Computed values

When an oxygen vacancy close to the interface between SiO2 and the polar faces of 4H-SiC (model 3) (4.4 Å deep in a-SiO2 on C-face 4H-SiC (000-1), interface 2, 2 Si neighbours) is calculated with HISS (remark: one site in one model; shallow levels aren't counted), the lowest-energy charge state throughout the 4H-SiC gap is 0.00 e.